formula, case, theory, remark, nearest-neighbor distance dNN of the projectile at 1.2 fs [Å], nearest-neighbor distance dNN of the projectile at 7.1 fs [Å], nearest-neighbor distance dNN of the projectile at 13 fs [Å], nearest-neighbor distance dNN of the projectile at 19 fs [Å], nearest-neighbor distance dNN of the projectile at 26.3 fs [Å], nearest-neighbor distance dNN of the projectile at 27.6 fs [Å]
"α-cristobalite SiO2(101) with 4.9 single silanols per nm², after adding 2.5 HCl per nm²", "one impact of a neutral 25 eV Ar atom, incident along the normal, aimed at a point 0.1 Å from the highest Si atom, on a line that passes 1.16 Å from H 0.5 Å above the top and 0.81 Å from O 0.1 Å below the top, slab at 0 K, depths below the host's highest atom, negative above it", r2SCAN molecular dynamics, "one trajectory, not a mean", 3.59, 2.98, 2.40, 1.93, 1.73, 1.73